Calculated properties

| formula | system | functional | remark | E_ads of the molecule (negative = bound) [eV] |
|---|---|---|---|---|
| clean TiN(100) surface | bis(ethylcyclopentadienyl)ruthenium adsorbed on a full inhibitor layer of benzotriazole (bound by benzotriazole → C6H4N3* + ½ H2; 5.0 per nm²), cell footprint 1.78 nm² | r2SCAN+rVV10 | not checked against measurements | -0.69 |
| clean Ru(0001) surface | tetraisopropoxohafnium adsorbed on a full inhibitor layer of butanethiol (bound by BuSH → C4H9S* + ½ H2; 5.7 per nm²), cell footprint 1.57 nm² | rev-vdW-DF2//r2SCAN+rVV10 | not checked against measurements | -0.72 |
| bare W(110) | isopropoxodimethylaluminium adsorbed, 1.13 nm² cell | rev-vdW-DF2//r2SCAN+rVV10 | this method missed its lab check on desorption | -2.58 |
| non-crystalline HfO₂ with 6.7 surface OH groups per square nanometer | (cyclopentadienyl)tris(dimethylamido)hafnium adsorbed on a full inhibitor layer of benzenethiol (bound by PhSH + OH* → C6H5S* + H2O; 4.2 per nm²), less one molecule per cell,, cell footprint 1.19 nm² | optB88-vdW//r2SCAN+rVV10 | not checked against measurements; one patch of a glass that a learned potential made | -1.18 |
| a-Si₃N₄ surface bearing 4.3 NH₂ groups and 4.3 NH groups per nm² | MoO2Cl2 adsorbed on a full inhibitor layer of benzenethiol (bound by PhSH + NH2* → C6H5S* + NH3; 3.4 per nm²), less one molecule per cell,, cell footprint 1.16 nm² | HSE06-D3(BJ)//r2SCAN+rVV10 | not checked against measurements; one patch of a glass that a learned potential made; the slab has a lower form | -1.24 |
| non-crystalline SiO₂ with 4.1 surface OH groups per square nanometer | MoO2Cl2 adsorbed on a full inhibitor layer of pivalic acid (bound by tBuCOOH + OH* → C5H9O2* + H2O; 2.8 per nm²), cell footprint 1.45 nm² | HSE06-D3(BJ)//r2SCAN+rVV10 | not checked against measurements; one patch of a glass that a learned potential made; the slab has a lower form | -0.70 |
| clean Mo(110) surface | trimethylindium adsorbed on a full inhibitor layer of aniline (bound by aniline → C6H6N* + ½ H2; 2.6 per nm²), cell footprint 1.54 nm² | optB88-vdW//r2SCAN+rVV10 | not checked against measurements; its electronic state is in doubt | -0.83 |
| clean Cu(111) surface | bis(cyclopentadienyl)ruthenium adsorbed, cell footprint 0.88 nm² | rev-vdW-DF2//r2SCAN+rVV10 | this method missed its lab check on desorption | -0.57 |
| Si(110), with one H on each top Si atom | PCl3 adsorbed, 1.25 nm² cell | optB88-vdW//r2SCAN+rVV10 | not checked against measurements | -0.40 |
| amorphous Al2O3 with 7.2 OH per nm² | H2O adsorbed on a full inhibitor layer of bis(dimethylamino)dimethylsilane (bound by SiMe2(NMe2)2 + H* → SiC4H12N* + C2H7N; 1.8 per nm²), 1.11 nm² cell | ωB97M-V//r2SCAN+rVV10 | r2SCAN+rVV10 missed its lab check on layers' densities and losses; one patch of a glass that a learned potential made; the slab has a lower form | -0.86 |
| H-terminated Ge(100)-(2×1), one H per surface dimer atom | butanethiol adsorbed, cell footprint 1.28 nm² | HSE06-D3(BJ)//r2SCAN+rVV10 | not checked against measurements | -0.52 |
| non-crystalline Ta₂O₅ with 4.7 surface OH groups per square nanometer | MoCl5 adsorbed on a full inhibitor layer of (dimethylamino)trimethylsilane (bound by SiMe3(NMe2) + H* → SiC3H9* + C2H7N; 3.9 per nm²), cell footprint 1.27 nm² | optB88-vdW//r2SCAN+rVV10 | not checked against measurements; one patch of a glass that a learned potential made; the slab has a lower form | -0.71 |